orthorhombic ordered In₀.₅Al₀.₅Sb₀.₂₅As₀.₂₅P₀.₅ in Pmm2, (1,1) superlattice / GGA-PBEsol / theoretical bandgap energy 0.38 eV
trigonal ordered CsMg₀.₅Cd₀.₅Br₃ in P3̄m1, (1,1) superlattice / GGA-PBE / theoretical bandgap energy 3.39 eV